First-principles data

With PBE+D3(BJ), we obtain for TiSSe [P-3m1] a length of lattice vector a of 3.380 Å, a c-axis length of 11.98 Å, a density of 4.454 g/cm3, a mean distance to the closest neighbouring atom of 2.466 Å and an average interlayer spacing of 5.988 Å.
With PBE, we obtain for Fe3Al [Fm-3m] a density of states N(E) averaged over approximately EF ± 0.2 eV of 0.904 states/eV per atom, an average electron speed at the Fermi level of 2.528 10⁵ m/s, a spin polarization near the Fermi level of -47.03 % and a highest spin moment of any atom of 2.387 Bohr magnetons. Measurements on it find an ordered moment of 2.14 μB (ordered bcc, for Fe, Fe site with eight Fe neighbours).
Calculations on Sb substituting for Te in Hf3SSe4Te [P3m1] (1 in 4) with PBE+D3(BJ) yield a substitutional energy of 1.2 eV.
With MACE-MPA-0 (machine-learned potential), we obtain for the (0 1 0) facet of HfO₄Sn [Cmmm] (slab thickness = 10.3 Å) an E_surf of 1.1 J/m^2.
Calculations on the (101) surface of TlGaTe2 [I4/mcm] (5.3 Å film) with LAK (remark: doubtful: it includes the strain energy of another functional's geometry) yield an E_surf of 0.1 J/m^2.
With PBE+D3(BJ), we obtain for the (10-10) surface of wurtzite InAs [P63mc] (14.9 Å film) a CBM depth below vacuum of 4.4 eV. Experiment gives InAs (cubic, F-43m) an electron affinity of 4.9 eV.
With r2SCAN+SOC, we obtain for the (1 0 0) facet of ordered Hf₀.₅Ti₀.₅B [Pmn2₁] (slab thickness = 9.4 Å) a density of states N(E) averaged over approximately EF ± 0.2 eV of 0.525 states/eV per atom.
Calculations on the (0 0 1) facet of rock salt CTi [Fm3̄m] (slab thickness = 6.4 Å) with PBE yield an E_surf of 1.7 J/m^2. Measurements on CTi (Fm-3m) find a mean surface energy of 1.19 J/m² (polycrystal).